Computed values

ordered Ga0.6Al0.4P0.8As0.2 (Cm), +3% uniaxial deformation along [001], cell otherwise fixed by GLLB-SC -> harmonic mean of the directional hole effective masses 0.291 m_e
KLiNb2O6 (R3m), -0.8% biaxial strain in the (0001) plane by r²SCAN (remark: doubtful) -> harmonic mean of the directional hole effective masses 2.065 m_e
ordered Rb0.5Li0.5TaO3 (Pmm2) by DFT-LDA (remark: doubtful) -> harmonic mean of the directional hole effective masses 1.647 m_e
W2Mo2S3Se5 (Cm) by GFN1-xTB (tight binding) (remark: doubtful) -> harmonic mean of the directional hole effective masses 1.340 m_e
cubic perovskite BaTiO3 by DFT-LDA (remark: doubtful) -> harmonic mean of the directional hole effective masses 1.085 m_e
InYAl2N4 (P-42m) by rev-vdW-DF2 -> harmonic mean of the directional hole effective masses 1.366 m_e, shear modulus (VRH average) 54.62 GPa, E_VRH 145.8 GPa, elastic tensor component C11 188.4 GPa, elastic tensor component C12 122.9 GPa
W3MoO12 (Pmm2), +2.25% biaxial strain in the (001) plane by GGA-PBE (remark: doubtful) -> harmonic mean of the directional hole effective masses 1.770 m_e, elastic strain energy 18.23 meV atom⁻¹
MgCdZn6O8 (Cm), +0.5% biaxial strain in the (001) plane by DFT-LDA -> harmonic mean of the directional hole effective masses 0.507 m_e
SbSI (Pnma), under uniaxial strain of +0.75% in the [001] direction by DFT-LDA (remark: doubtful) -> harmonic mean of the directional hole effective masses 0.571 m_e
ordered AlP0.5As0.5 (R3m), pressurized to 8 GPa by GGA-PBE -> harmonic mean of the directional hole effective masses 0.302 m_e
gamma-Ca2SiO4 by GGA-PBEsol -> harmonic mean of the directional hole effective masses 3.572 m_e
ordered InAl0.5Ga0.5Se3 (P1), in the In2AlGaS6 lattice by GGA-PBE -> harmonic mean of the directional hole effective masses 0.301 m_e
ordered Ga0.5Al1.5O3 (Cm), +2% uniaxial deformation along [100], cell otherwise fixed by WC -> harmonic mean of the directional hole effective masses 4.325 m_e
MgPbAl4O8 (F-43m) by r²SCAN (remark: doubtful) -> harmonic mean of the directional hole effective masses 1.727 m_e
W4SSe7 (P3m1), -3% uniaxial strain along [11-20], other dimensions held by PBE+D3(BJ) -> harmonic mean of the directional hole effective masses 1.068 m_e, elastic strain energy 12.62 meV atom⁻¹, uniaxial normal stress (compression negative) -7.099 GPa
HfNiSi (F-43m) by GGA-PBE -> harmonic mean of the directional hole effective masses 0.676 m_e